Simulation summary

HISS run on intact O2 molecule in the interstitial space of amorphous In–Ga–Zn oxide (In/Ga/Zn = 3/1/1), site beside a cavity, triplet O2 when q = 0, no metal–O bond at either end (remark: a learned potential made the glass; not checked against measurements, and a related check on crystals missed; one site in one model) finished: effective correlation energy U_eff = 0.14 eV
rev-vdW-DF2 run on Al–Cl bond cleavage in adsorbed Al(CH3CH(CH2)CH3)Cl to give adsorbed Al(CH3CH(CH2)CH3) and Cl on Al/Sc-terminated Al3Sc(111) (remark: this method puts whole depositions too far uphill) finished: reaction energy with each species adsorbed separately = 0.06 eV
scalar-relativistic CCSD(T) run on isolated K⁰–La⁰ atom pair, lowest-energy electronic solution found, head-on encounter, energy as E_CM (remark: not checked against measurements; less sure, as one determinant describes the pair poorly) finished: internuclear separation at closest approach for E = 3000 eV = 0.4168 Å
PBEsol with a finer k-mesh on r²SCAN+rVV10 geometries run on (111)-oriented polar orthorhombic Hf0.5Zr0.5O2 (space group Pca2_1) between short-circuited (0001)-oriented ruthenium electrodes, 6 cation planes thick, ordered alloy, hcp Ru strained to fit the film, abrupt single-domain model, polarization counted from cubic fluorite, with Si in place of all the outermost cations at its top interface, polarized away from the top interface (remark: the same calculation in HSE06 missed its lab check; the film became distorted at an interface) finished: electron barrier height for polarization directed away from the interface = 1.39 eV, Φ_n (P pointing toward the interface) = 1.69 eV, p-type SBH (polarization away from the interface) = 2.54 eV, φ_Bp at the interface where P points from the film into the electrode = 2.24 eV
r²SCAN+rVV10//rev-vdW-DF2 run on conversion of acac* and O* into CH3C(O)CC(CH3)O* and OH* over Ir(211), acac: acetylacetonate (remark: not checked against measurements) finished: reaction energy with each species adsorbed separately = -0.12 eV
r2SCAN run on O vacancy in a stack of orthorhombic Hf0.5Zr0.5O2 sandwiched between TiN(111) electrodes with an O excess of 5.6 nm⁻², sheet concentration of 6.3×10¹³ cm⁻² in orthorhombic-phase Hf0.5Zr0.5O2, 6.7 Å from the electrode's outer atomic plane at interface 2, site with bonds to 2 Hf and 2 Zr (remark: one site in one model; not checked against measurements) finished: ΔE_f at the gate-electrode Fermi level, O2 molecules as reference = 6.51 eV, O scavenging energy with the electrode interior taking up this site's O interstitially (negative = energy gain) = 7.64 eV, scavenging energy for moving this site's O into an existing N vacancy in the electrode (negative = favourable) = 1.57 eV, energy to move O from this site to the nearer interface (negative if favorable) = 2.68 eV
B2GP-PLYP-D3(BJ)//ωB97X-D3(BJ) run on TaBr4 + Cl⁺ + 2e⁻ channel in the electron ionization of gas-phase TaClBr4 (remark: not checked against measurements) finished: thermochemical threshold at 0 K = 16.55 eV
rev-vdW-DF2 run on 5-layer stack of MoS2 in AbA CaC AcA CaC AcA stacking, site order: bottom to top, uppercase = anion (remark: not checked against measurements) finished: out-of-plane distance between the interfacial atomic planes of layers 1 and 2 from the bottom = 3.018 Å, out-of-plane distance between the interfacial atomic planes of layers 2 and 3 from the bottom = 3.041 Å, out-of-plane distance between the interfacial atomic planes of layers 3 and 4 from the bottom = 3.041 Å, out-of-plane distance between the interfacial atomic planes of layers 4 and 5 from the bottom = 3.042 Å
optB88-vdW//rev-vdW-DF2 run on AlHI2 adsorbed on the Mo(110) surface (remark: the same calculation in rev-vdW-DF2 missed its lab check on binding energies; a bond is so stretched that an adsorbate may be little more than its pieces; some starts fell apart, so it may be short-lived) finished: harmonic-oscillator adsorption free energy at 10 Pa, 200 °C = -2.70 eV, harmonic-oscillator adsorption free energy at 10 Pa, 300 °C = -2.43 eV, harmonic-oscillator adsorption free energy at 10 Pa, 400 °C = -2.17 eV
PBEsol ΔSCF on HSE06 geometries run on amorphous InGa3Zn2O8 capped with amorphous Al2O3, O atom (bonded to 2 Al at 1.78 to 1.89 Å and 1 Ga at 1.90 Å; 1.4 Å into the amorphous Al2O3 from the interface) in a stack (remark: atoms' shifts narrowly missed their lab check; one small model of the interface; includes this model's interface dipole) finished: O 1s core-level shift with respect to the mean binding energy in the a-InGa3Zn2O8 interior = 0.58 eV, initial-state contribution to the O 1s core-level shift relative to the mean line inside the amorphous InGa3Zn2O8 = -0.11 eV, ΔBE(O 1s) from final-state screening (vs. a-InGa3Zn2O8 interior average) = 0.69 eV
rev-vdW-DF2 run on substitutional C at the S site in a freestanding 2H-WS2 monolayer under a tensile biaxial strain of 4% finished: preferred charge state when the Fermi level lies at the middle of the band gap = 0.00 e
PBEsol run on wurtzite AlN with Ca on 16.7% of the cation sites and Ti on 16.7% of the cation sites, stress-free, one quasi-random Al32Ca8Ti8N48 cell (remark: not checked against measurements) finished: lattice parameter a = 3.255 Å, lattice constant c = 5.090 Å
HSE06 (partly with r²SCAN force constants) + T-matrix and Boltzmann transport run on 4H-SiC (P63mc), Mo on Si's site, 4H polytype, quasi-cubic (k) Si site, charge +2, no free-carrier scattering, averaged over directions (remark: the same calculation in r2SCAN missed its lab check on dopants that give free carriers; the defect's scattering is probably a little low; from a small supercell, whose images affect the defect strongly) finished: k_L (300 K, defect conc. 1e17 cm⁻³) = 468 W/m·K, k_L (300 K, defect conc. 1e18 cm⁻³) = 442 W/m·K, 300 K lattice thermal conductivity at a defect density of 1E19 cm-3 = 338 W/m·K, phonon thermal conductivity at 300 K and a defect density of 1 × 10²⁰ cm⁻³ = 175 W/m·K
r²SCAN-D4//ωB97X-D3(BJ) run on gaseous WFCl3, name: trichlorofluorotungsten (remark: the singlet is spin-contaminated, so the true gap is probably about twice this) finished: singlet–triplet splitting ΔE_ST (singlet minus triplet, no ZPE) = 0.36 eV
ωB97X-D3(BJ) run on gaseous FeCp(OH)⁻, quartet, anion of: (cyclopentadienyl)(hydroxo)iron finished: ZPE = 2.551 eV
r2SCAN run on BaZn2Sn2 (P4/nmm), r2SCAN structure finished: G/A (ballistic) across (001) = 0.114 ×10¹⁵ S/m², G/A (ballistic) across (100) = 0.400 ×10¹⁵ S/m², G/A (ballistic) across (110) = 0.360 ×10¹⁵ S/m², G/A (ballistic) across (101) = 0.377 ×10¹⁵ S/m², G/A (ballistic) across (111) = 0.349 ×10¹⁵ S/m²
PBEsol on HSE06 geometries run on zinc-blende InP (F-43m), interstitial In, charge +2, spin 1/2, about Td symmetry, nucleus: In with 4 P at 2.62 Å and 6 In at 3.14 Å, part of the defect and with the most spin finished: Voronoi spin population of the atom = 0.203 electrons
r²SCAN+rVV10 run on t-ZrO2 (110) slab in vacuum (P42/nmc, 4 cation layers), (a, b, c) = (3.6, 3.6, 5.2) Å for indexing, 2:1 F-for-O exchange on both faces, 2 O replaced per face per 26 Å² cell (remark: not checked against measurements; the film left that phase as it relaxed, and what it became depends on the search) finished: separation of cation layers 1 and 2 (layer 1 outermost, mean of the two faces) = 2.835 Å, separation of cation layers 2 and 3 (layer 1 outermost, mean of the two faces) = 2.348 Å
PBE0-D3(BJ)//ωB97X-D3(BJ) run on gas-phase dissociation Al(iPr)Cl → AlCl + iPr (remark: not checked against measurements) finished: bond dissociation energy D_0 = 1.12 eV
HSE06 run on an O vacancy with added 2 F near the interface of amorphous Al2O3 on amorphous InGaZn4O7, 1.9 Å into the amorphous Al2O3 from interface 1 (remark: one site in one model; a lower structure may be missing; not checked against measurements) finished: E_b relative to 2 free F atoms (positive if bound), at fixed charge q = +2 = 5.09 eV, energy required to remove 2 F as free atoms, with E_F at the VBM of amorphous InGaZn4O7 = 5.09 eV, binding energy against dissociation into 2 free F atoms (positive = bound), at E_F = E_V + E_g/2 of amorphous InGaZn4O7 = 6.51 eV, binding energy against dissociation into 2 free F atoms (positive = bound), at E_F = E_C of amorphous InGaZn4O7 = 8.98 eV
ωB97M-V//ωB97X-D3(BJ) run on gas-phase fragmentation of the MoOBr4⁻ anion to Br⁻ and neutral MoOBr3 (remark: not checked against measurements) finished: ΔE_diss(0 K) = 2.57 eV
ωB97X-D3(BJ) run on gaseous RhOF2⁻, triplet, anion of: difluorooxorhodium finished: harmonic frequency 1 of 6 (lowest to highest) = 127 cm^-1, harmonic frequency 2 of 6 (lowest to highest) = 192 cm^-1, harmonic frequency 3 of 6 (lowest to highest) = 206 cm^-1, harmonic frequency 4 of 6 (lowest to highest) = 486 cm^-1, harmonic frequency 5 of 6 (lowest to highest) = 506 cm^-1, harmonic frequency 6 of 6 (lowest to highest) = 928 cm^-1
ωB97M-V//ωB97X-D3(BJ) run on gas-phase silylation reaction SiH2I2 + SiH4 → SiH3SiH2I + HI (remark: not checked against measurements) finished: ΔH‡ (298 K, singlet path, vs. separated reactants) = 206.3 kJ mol⁻¹
LAK + Landauer transport run on substitutional Al on the Ru site at the 52.2° Σ75 (3 -4 0)/(2 -11 10) asymmetric grain boundary in CsCl-type RuAl, lowest-energy candidate structure, antisites per unit area: 5.99 nm⁻² (remark: the same calculation in r2SCAN missed its lab check on pure metals' clean boundaries; includes any change in the boundary's own structure; a lower structure may exist; may depend on the cell's size) finished: excess specific resistance relative to the clean boundary = 1.39 fΩ m²